Au2Al (space group Pnma, no. 62), (001) face, 17.7 Å thick; HSE06; calculated E_gap 0.00 eV [lab value: bulk Au2Al (phase not stated): band gap 0 eV (metallic, no gap)]
pyrite-type MgO2, Na-on-Mg substitution, 1-in-16 replacement; PBEsol; substitution energy 3.96 eV
NbW2Si6 (space group I4/mmm), (110) surface, 6.8 Å film; PBEsol; surface energy σ 2.45 J/m^2
In2AlPAs2 (space group P-3m1, no. 164), (10-10) face, 13.4 Å thick; PBEsol; work function φ 4.51 eV